Calculated properties

Pb$_{2}$MgMoO$_{6}$ (space group I4/m, tetragonal), -1% biaxial strain in the (001) plane by PBE → ε$_{⊥}$ (normal to the (001) plane) 1.071 %
ordered TiGa$_{0.5}$Al$_{0.5}$ (space group P4/mmm, tetragonal), +1.5% biaxial strain in the (001) plane by PBE → ε$_{⊥}$ (normal to the (001) plane) -1.519 %
HfO$_{2}$ (space group P4$_{2}$/nmc, tetragonal), -3% biaxial strain in the (001) plane by PBEsol → ε$_{⊥}$ (normal to the (001) plane) 1.536 %
Cs$_{3}$CoBr$_{5}$ (space group I4/mcm, tetragonal), +2% biaxial strain in the (001) plane by PBE → ε$_{⊥}$ (normal to the (001) plane) -1.928 %
Zr2GeSiS2 (space group P-4m2), +0.8% biaxial strain in the (001) plane by PBEsol → ε$_{⊥}$ (normal to the (001) plane) -0.436 %
CdZn$_{2}$O$_{3}$ (space group I$\bar{4}$m2, tetragonal), +1.5% biaxial strain in the (001) plane by PBEsol → ε$_{⊥}$ (normal to the (001) plane) -2.359 %
ScGa2AlN4 (space group P-42m), +1% biaxial strain in the (001) plane by PBEsol → ε$_{⊥}$ (normal to the (001) plane) -1.298 %
BaPd$_{2}$Sb$_{2}$ (space group P4/mmm, tetragonal), -1% biaxial strain in the (001) plane by PBEsol → ε$_{⊥}$ (normal to the (001) plane) 0.993 %